Relaxed structures from a DFT study of the Sb vacancy at the Al core of the 30° Shockley partial in AlSb (F-43m)

They can include metastable forms and reference structures, such as a clean host or a free molecule. Learned potentials proposed many of the starting structures, and made any amorphous part.

The defect in the dipole's cell (Al288Sb287, charge +1), relaxed in r2SCAN:
575
Lattice="23.3494 -21.4254 1.0394 22.1577 21.4254 -0.9375 0 0 17.4789" pbc="T T T"
Sb 13.61 10.253 -0.398
Al 16.15 11.142 -0.266
Al 31.297 11.124 -0.341
Sb 18.731 6.685 -0.207
Sb 26.31 6.668 -0.167
Al 21.261 7.564 -0.169
Al 28.819 7.559 -0.224
Sb 21.23 10.238 -0.187
Sb 28.79 10.227 -0.236
Al 23.754 11.123 -0.18
Sb 16.175 13.83 -0.248
Al 18.718 14.704 -0.162
Al 26.272 14.688 -0.179
Sb 23.887 3.105 -0.085
Al 18.807 4.013 -0.133
Al 26.403 3.999 -0.113
Sb 23.754 13.798 -0.146
Sb 18.781 17.382 -0.08
Sb 26.297 17.363 -0.1
Al 16.577 0.457 0.049
Al 21.32 18.287 -0.046
Sb 14.121 -0.489 0.135
Al 24.008 0.433 0.05
Al 33.568 4.275 0.111
Al 14.145 -3.171 0.295
Al 29.277 -3.118 0.263
Sb 31.912 -7.555 0.425
Sb 34.472 -3.901 0.429
Al 11.686 -6.87 0.493
Al 34.442 -6.612 0.527
Sb 11.714 -4.24 0.504
Sb 9.14 -7.644 0.636
Al 6.643 -3.154 0.768
Al 37.029 -3.069 0.911
Sb 6.693 -0.46 0.927
Al 4.243 0.483 1.036
Sb 44.871 -0.455 1.148
Al 42.365 0.45 1.204
Sb 4.598 3.141 1.304
Sb 37.18 -0.409 1.358
Al 7.169 4.01 1.387
Al 37.585 4.095 1.531
Sb 7.232 6.691 1.489
Sb 37.612 6.746 1.642
Al 9.784 7.547 1.7
Sb 12.442 3.074 1.826
Sb 32.565 10.297 1.839
Al 12.34 11.172 1.762
Sb 35.109 3.212 1.865
Sb 14.912 6.684 1.871
Al 32.559 7.646 1.852
Sb 17.427 10.252 1.933
Sb 10.436 -0.671 1.994
Al 14.973 4.006 1.957
Sb 22.528 6.671 2.026
Sb 30.077 6.689 1.964
Al 17.449 7.573 1.963
Al 25.047 7.557 2.021
Sb 25.013 10.229 2.002
Al 19.963 11.131 1.995
Al 27.53 11.115 1.96
Sb 19.976 13.809 2.026
Sb 27.521 13.785 1.988
Al 22.505 14.698 2.048
Sb 20.086 3.115 2.075
Sb 27.616 3.101 2.106
Al 22.61 3.999 2.091
Al 30.096 4.02 2.093
Sb 22.555 17.375 2.132
Al 25.08 18.281 2.112
Sb 25.306 -0.462 2.232
Sb 32.719 -0.471 2.159
Al 27.815 0.431 2.206
Sb 20.293 -18.29 2.299
Al 22.845 -17.394 2.306
Sb 17.738 -0.45 2.294
Al 12.822 0.447 2.252
Al 20.246 0.446 2.251
Sb 22.966 -14.721 2.417
Al 25.501 -13.831 2.437
Al 22.992 -6.69 2.446
Sb 22.932 -4.017 2.376
Al 17.882 -3.123 2.402
Al 25.454 -3.133 2.386
Al 17.968 -13.803 2.485
Sb 25.534 -11.153 2.473
Sb 17.973 -11.135 2.519
Al 28.069 -10.267 2.526
Al 20.491 -10.25 2.473
Sb 20.471 -7.577 2.459
Sb 28.067 -7.588 2.501
Al 15.424 -6.709 2.541
Sb 15.381 -4.033 2.494
Sb 30.56 -4.02 2.491
Al 33.087 -3.098 2.548
Al 30.599 -6.697 2.586
Al 10.401 -3.286 2.616
Sb 33.162 -11.179 2.689
Al 12.941 -10.293 2.662
Sb 12.924 -7.63 2.701
Sb 35.714 -7.554 2.743
Al 35.044 0.657 2.651
Al 7.875 -6.761 2.836
Sb 7.887 -4.097 2.901
Al 38.264 -6.704 2.977
Al 8.157 0.453 2.999
Sb 38.329 -4.026 3.064
Al 40.889 -3.147 3.162
Sb 3.067 -0.461 3.227
Al 0.571 0.457 3.281
Sb 41.147 -0.477 3.383
Al 38.654 0.397 3.48
Sb 8.493 3.081 3.557
Sb 38.789 3.101 3.674
Al 11.074 3.91 3.941
Sb 11.07 6.614 3.915
Al 36.366 7.621 3.851
Al 33.851 4.18 4.049
Sb 33.831 6.817 4.011
Al 13.606 7.552 4.031
Sb 13.608 10.249 3.973
Al 31.302 11.151 4.048
Sb 28.794 10.245 4.139
Al 16.149 11.135 4.11
Sb 16.172 13.818 4.137
Sb 16.266 3.115 4.184
Sb 31.419 3.101 4.217
Al 18.805 4.004 4.246
Sb 18.727 6.68 4.166
Sb 26.315 6.673 4.208
Al 21.26 7.56 4.207
Al 28.822 7.577 4.159
Sb 21.232 10.236 4.183
Al 23.759 11.124 4.194
Sb 23.766 13.802 4.223
Al 18.713 14.695 4.216
Al 26.289 14.693 4.193
Sb 23.87 3.106 4.297
Al 26.372 4.002 4.291
Sb 18.773 17.372 4.31
Sb 26.339 17.374 4.267
Al 21.309 18.277 4.333
Sb 21.545 -0.454 4.425
Sb 29.016 -0.468 4.437
Al 24.05 0.436 4.413
Al 31.511 0.403 4.372
Al 16.415 0.451 4.448
Sb 24.122 -18.287 4.486
Al 26.671 -17.389 4.525
Al 19.133 -17.399 4.553
Sb 19.207 -14.721 4.65
Sb 26.766 -14.713 4.625
Al 21.725 -13.822 4.616
Sb 24.256 -7.582 4.64
Al 19.213 -6.689 4.647
Sb 19.155 -4.018 4.583
Sb 26.729 -4.028 4.595
Al 21.666 -3.125 4.554
Al 29.254 -3.132 4.642
Sb 13.884 -0.468 4.561
Al 29.309 -13.829 4.701
Sb 21.746 -11.146 4.655
Sb 29.352 -11.146 4.725
Al 16.724 -10.251 4.718
Al 24.271 -10.258 4.657
Sb 16.7 -7.583 4.712
Al 26.785 -6.702 4.673
Al 14.103 -3.139 4.67
Sb 14.216 -11.154 4.817
Al 31.894 -10.258 4.849
Sb 31.913 -7.562 4.794
Sb 34.483 -3.913 4.79
Al 11.63 -6.697 4.871
Al 34.448 -6.621 4.895
Sb 11.595 -3.999 4.888
Sb 9.131 -7.611 5.012
Al 6.71 -3.167 5.138
Al 37.068 -3.106 5.249
Sb 6.968 -0.48 5.239
Al 35.117 0.704 5.263
Al 4.437 0.451 5.366
Sb 44.82 -0.466 5.549
Al 42.325 0.446 5.619
Sb 37.44 -0.478 5.697
Sb 4.614 3.127 5.658
Al 7.178 4 5.734
Sb 7.238 6.683 5.846
Al 37.61 4.093 5.887
Sb 37.633 6.749 6.003
Sb 35.132 3.226 6.145
Al 9.787 7.545 6.062
Al 12.339 11.171 6.133
Sb 12.399 3.048 6.218
Sb 14.897 6.666 6.246
Al 32.572 7.649 6.217
Sb 32.568 10.298 6.218
Al 14.948 3.981 6.334
Sb 30.092 6.684 6.329
Al 17.438 7.56 6.336
Sb 17.424 10.241 6.307
Al 27.534 11.108 6.342
Al 30.149 4.011 6.389
Sb 22.536 6.672 6.401
Al 25.057 7.553 6.399
Sb 25.016 10.226 6.378
Al 19.961 11.122 6.365
Sb 19.98 13.799 6.396
Sb 27.518 13.777 6.37
Al 22.508 14.695 6.415
Sb 32.967 -0.398 6.505
Sb 20.099 3.119 6.453
Sb 27.653 3.106 6.472
Al 22.624 4 6.484
Sb 22.566 17.371 6.496
Al 25.09 18.284 6.469
Sb 17.77 -0.452 6.598
Sb 25.283 -0.462 6.63
Al 20.272 0.449 6.587
Al 27.783 0.434 6.614
Sb 20.386 -18.299 6.72
Al 22.906 -17.39 6.701
Sb 22.981 -14.714 6.793
Al 25.508 -13.816 6.812
Sb 25.544 -11.139 6.845
Al 20.497 -10.244 6.847
Sb 20.471 -7.572 6.837
Al 22.992 -6.688 6.821
Sb 15.385 -4.034 6.837
Sb 22.929 -4.015 6.755
Al 17.887 -3.124 6.758
Al 25.45 -3.132 6.763
Al 12.667 0.428 6.804
Al 17.983 -13.797 6.851
Sb 17.981 -11.129 6.895
Al 28.078 -10.255 6.9
Sb 28.08 -7.574 6.871
Al 15.431 -6.706 6.898
Sb 30.589 -3.994 6.852
Al 33.119 -3.052 6.898
Al 12.939 -10.285 7.003
Sb 12.929 -7.626 7
Al 30.615 -6.678 6.952
Sb 33.162 -11.183 7.058
Sb 35.709 -7.556 7.118
Al 7.875 -6.783 7.235
Al 10.374 -3.282 7.191
Sb 7.867 -4.119 7.316
Al 38.257 -6.701 7.358
Sb 38.308 -4.019 7.457
Al 40.869 -3.141 7.543
Sb 3.12 -0.456 7.524
Al 0.622 0.458 7.605
Al 7.998 0.483 7.553
Sb 10.368 -0.664 7.807
Sb 41.068 -0.465 7.804
Al 38.573 0.474 7.929
Sb 8.451 3.113 7.945
Sb 38.819 3.146 8.039
Al 36.379 7.627 8.212
Al 11.049 3.926 8.322
Al 33.858 4.114 8.322
Sb 11.06 6.627 8.289
Sb 13.607 10.253 8.344
Sb 33.861 6.764 8.355
Al 13.601 7.557 8.402
Al 31.315 11.099 8.446
Sb 16.28 3.114 8.549
Sb 18.731 6.686 8.535
Al 28.845 7.546 8.534
Sb 28.801 10.217 8.516
Al 16.15 11.136 8.481
Sb 16.177 13.821 8.51
Sb 31.417 3.137 8.573
Al 18.805 4.013 8.611
Sb 26.33 6.664 8.587
Al 21.261 7.565 8.575
Sb 21.229 10.238 8.555
Al 23.754 11.123 8.563
Sb 23.754 13.798 8.596
Al 18.72 14.695 8.582
Al 26.272 14.688 8.564
Sb 26.297 17.363 8.642
Al 31.636 0.475 8.661
Sb 23.919 3.11 8.682
Al 26.447 3.995 8.683
Sb 18.788 17.371 8.67
Al 21.327 18.281 8.698
Sb 21.506 -0.446 8.809
Sb 29.126 -0.448 8.774
Al 24.02 0.438 8.802
Al 16.576 0.457 8.79
Sb 24.157 -18.29 8.878
Al 19.169 -17.387 8.928
Al 26.698 -17.391 8.896
Al 21.657 -3.118 8.928
Sb 14.12 -0.489 8.875
Sb 19.216 -14.711 9.022
Sb 26.775 -14.714 8.991
Al 21.733 -13.816 8.989
Sb 21.757 -11.14 9.025
Al 24.28 -10.25 9.029
Sb 24.269 -7.574 9.011
Al 19.203 -6.682 9.02
Al 26.797 -6.689 9.041
Sb 19.142 -4.008 8.957
Sb 26.749 -4.012 8.963
Al 14.145 -3.171 9.037
Al 29.277 -3.118 9.002
Al 29.319 -13.837 9.068
Sb 29.355 -11.151 9.095
Al 16.714 -10.245 9.087
Sb 16.687 -7.575 9.085
Sb 14.199 -11.131 9.185
Al 31.894 -10.259 9.219
Sb 31.909 -7.563 9.164
Al 11.687 -6.87 9.236
Sb 11.713 -4.24 9.244
Sb 34.462 -3.913 9.159
Al 34.44 -6.619 9.268
Sb 9.147 -7.663 9.396
Al 6.643 -3.154 9.511
Al 37.022 -3.077 9.632
Sb 6.693 -0.461 9.669
Al 4.243 0.484 9.779
Sb 44.897 -0.463 9.896
Al 42.399 0.446 9.955
Sb 4.597 3.142 10.05
Sb 37.215 -0.414 10.074
Al 7.168 4.011 10.128
Al 37.644 4.092 10.245
Sb 7.231 6.692 10.231
Sb 37.63 6.752 10.376
Al 9.784 7.55 10.441
Sb 35.132 3.348 10.487
Al 12.34 11.177 10.505
Sb 12.437 3.074 10.563
Sb 14.909 6.684 10.61
Al 32.649 7.521 10.627
Sb 32.599 10.204 10.608
Sb 10.435 -0.671 10.733
Al 14.967 4.006 10.695
Sb 30.129 6.668 10.713
Al 17.446 7.571 10.705
Sb 25.015 10.229 10.743
Sb 17.427 10.25 10.678
Al 19.961 11.131 10.737
Al 27.532 11.112 10.701
Sb 27.523 13.783 10.729
Sb 20.088 3.116 10.817
Al 22.613 3.999 10.837
Al 30.309 4.005 10.849
Sb 22.531 6.671 10.767
Al 25.052 7.557 10.761
Sb 19.976 13.808 10.772
Al 22.504 14.698 10.79
Sb 32.774 -0.436 10.926
Sb 27.769 3.115 10.874
Sb 22.556 17.375 10.878
Al 25.08 18.281 10.854
Sb 17.736 -0.449 11.034
Sb 25.335 -0.448 10.979
Al 12.82 0.447 10.991
Al 20.245 0.447 10.991
Al 27.852 0.442 10.954
Sb 20.375 -18.298 11.111
Al 22.901 -17.391 11.082
Sb 22.944 -4.007 11.119
Al 17.882 -3.123 11.143
Al 25.467 -3.121 11.13
Sb 22.981 -14.715 11.167
Al 17.976 -13.792 11.216
Al 25.512 -13.823 11.183
Sb 25.543 -11.145 11.217
Al 20.5 -10.24 11.212
Sb 20.479 -7.568 11.201
Sb 28.076 -7.577 11.242
Al 22.999 -6.681 11.188
Sb 15.38 -4.034 11.236
Sb 30.576 -4.001 11.228
Al 35.083 0.822 11.19
Sb 17.984 -11.125 11.257
Al 28.077 -10.258 11.268
Al 15.423 -6.71 11.284
Al 30.609 -6.683 11.324
Al 33.105 -3.076 11.281
Sb 33.162 -11.176 11.432
Al 12.937 -10.291 11.404
Sb 12.923 -7.629 11.444
Al 10.4 -3.286 11.356
Sb 35.711 -7.546 11.488
Al 7.877 -6.763 11.581
Sb 7.887 -4.098 11.643
Al 38.258 -6.685 11.724
Al 8.159 0.456 11.738
Sb 38.311 -3.997 11.812
Al 40.883 -3.147 11.9
Sb 3.072 -0.461 11.973
Al 0.578 0.458 12.033
Sb 41.151 -0.479 12.121
Al 38.664 0.407 12.201
Sb 8.495 3.083 12.297
Sb 38.757 3.095 12.42
Al 36.353 7.62 12.583
Al 11.075 3.911 12.681
Sb 11.071 6.616 12.655
Sb 13.609 10.252 12.714
Sb 33.913 6.588 12.805
Al 13.607 7.554 12.771
Al 31.317 11.129 12.774
Sb 16.26 3.114 12.92
Sb 18.725 6.678 12.904
Sb 26.325 6.67 12.941
Al 21.256 7.561 12.942
Al 28.836 7.568 12.879
Sb 21.23 10.237 12.922
Sb 28.802 10.238 12.874
Al 16.147 11.142 12.851
Al 23.755 11.127 12.93
Sb 16.169 13.829 12.877
Al 26.287 14.696 12.929
Sb 23.898 3.109 13.027
Sb 31.696 3.127 13.03
Al 34.385 3.869 13.01
Al 18.797 4.003 12.98
Al 26.412 3.997 13.003
Sb 23.766 13.804 12.962
Al 18.711 14.703 12.958
Sb 26.34 17.375 13.007
Al 24.051 0.439 13.147
Al 31.566 0.447 13.145
Sb 18.764 17.38 13.054
Al 21.302 18.282 13.074
Sb 21.546 -0.453 13.163
Sb 29.069 -0.447 13.183
Al 16.411 0.45 13.186
Sb 24.145 -18.289 13.263
Al 19.113 -17.393 13.314
Al 26.687 -17.386 13.283
Sb 19.156 -4.02 13.324
Sb 26.751 -4.012 13.337
Al 21.666 -3.125 13.294
Sb 13.881 -0.47 13.301
Sb 19.197 -14.721 13.389
Sb 26.772 -14.709 13.372
Al 21.72 -13.822 13.359
Al 29.314 -13.823 13.445
Sb 21.745 -11.145 13.396
Al 24.273 -10.252 13.399
Sb 24.265 -7.575 13.382
Al 19.211 -6.693 13.388
Al 26.796 -6.688 13.414
Al 14.101 -3.14 13.409
Al 29.281 -3.111 13.386
Sb 29.356 -11.138 13.467
Al 16.721 -10.26 13.456
Sb 16.7 -7.59 13.452
Sb 31.915 -7.549 13.535
Sb 34.471 -3.896 13.532
Sb 14.215 -11.158 13.551
Al 31.896 -10.248 13.592
Al 11.628 -6.698 13.611
Al 34.446 -6.609 13.641
Sb 11.593 -4.001 13.628
Sb 9.135 -7.628 13.749
Al 35.127 1.063 13.845
Al 6.709 -3.16 13.874
Al 37.023 -3.038 13.977
Sb 6.971 -0.476 13.978
Al 4.44 0.453 14.11
Sb 44.803 -0.46 14.293
Sb 37.337 -0.364 14.398
Al 42.304 0.453 14.363
Sb 4.628 3.127 14.409
Al 37.123 3.924 14.423
Al 7.188 4.002 14.478
Sb 7.243 6.686 14.587
Sb 37.542 6.612 14.715
Al 9.791 7.549 14.803
Al 32.584 7.601 14.887
Sb 32.577 10.262 14.942
Al 12.342 11.176 14.873
Sb 12.4 3.048 14.957
Sb 14.898 6.665 14.984
Sb 17.425 10.242 15.043
Al 14.947 3.981 15.073
Al 30.193 4.025 15.068
Sb 22.532 6.671 15.132
Sb 30.09 6.689 15.062
Al 17.438 7.561 15.073
Al 25.051 7.556 15.121
Sb 25.013 10.228 15.11
Al 19.96 11.125 15.103
Al 27.529 11.11 15.066
Sb 19.98 13.802 15.134
Sb 27.517 13.779 15.103
Sb 20.092 3.116 15.181
Sb 27.686 3.108 15.186
Al 22.614 3.999 15.198
Al 22.507 14.698 15.153
Sb 22.564 17.375 15.234
Al 25.088 18.286 15.207
Sb 17.766 -0.455 15.335
Sb 33.094 -0.235 15.265
Al 20.266 0.447 15.321
Al 27.781 0.435 15.335
Sb 25.281 -0.463 15.362
Sb 20.345 -18.294 15.48
Al 22.88 -17.385 15.455
Sb 22.975 -14.71 15.536
Sb 22.927 -4.024 15.493
Al 17.883 -3.127 15.496
Al 25.449 -3.135 15.499
Al 12.667 0.429 15.544
Al 17.912 -13.875 15.584
Al 25.507 -13.81 15.553
Sb 17.943 -11.187 15.631
Sb 25.55 -11.13 15.585
Al 20.466 -10.277 15.585
Al 28.087 -10.236 15.64
Sb 20.458 -7.597 15.575
Sb 28.102 -7.548 15.611
Al 15.428 -6.713 15.636
Al 22.981 -6.701 15.56
Sb 15.383 -4.039 15.575
Sb 30.643 -3.928 15.597
Al 12.938 -10.293 15.733
Sb 12.926 -7.634 15.738
Al 30.642 -6.632 15.694
Al 33.187 -2.947 15.652
Sb 33.165 -11.178 15.798
Sb 35.71 -7.548 15.857
Al 10.375 -3.281 15.93
Al 7.87 -6.773 15.957
Sb 7.866 -4.112 16.049
Al 38.25 -6.667 16.086
Sb 38.284 -3.972 16.178
Al 40.85 -3.119 16.279
Sb 3.114 -0.454 16.262
Al 0.614 0.459 16.344
Al 8.001 0.484 16.293
Sb 10.37 -0.663 16.547
Sb 41.004 -0.437 16.534
Al 38.49 0.495 16.672
Sb 8.459 3.113 16.688
Sb 38.529 3.173 16.66
Al 36.397 7.604 16.933
Sb 11.063 6.627 17.028
Al 11.055 3.927 17.063
Sb 33.847 6.816 17.093
Al 13.604 7.557 17.141
Sb 16.281 3.114 17.287
Sb 31.275 3.111 17.333
Al 31.614 0.455 17.396
Sb 21.496 -0.453 17.543
Sb 29.101 -0.449 17.503
Sb 24.151 -18.29 17.614
Al 18.975 -17.4 17.611
Al 26.694 -17.388 17.635
Sb 26.775 -14.712 17.729
Al 21.702 -13.833 17.723
Sb 24.263 -7.582 17.748
Sb 19.136 -4.017 17.694
Sb 26.748 -4.016 17.699
Al 21.65 -3.125 17.663
Sb 19.172 -14.732 17.756
Al 29.319 -13.835 17.805
Sb 21.738 -11.155 17.762
Sb 29.356 -11.148 17.832
Al 16.706 -10.261 17.823
Al 24.267 -10.26 17.765
Sb 16.681 -7.588 17.822
Al 19.196 -6.693 17.757
Al 26.793 -6.693 17.778
Sb 14.19 -11.151 17.917
Al 31.895 -10.254 17.956
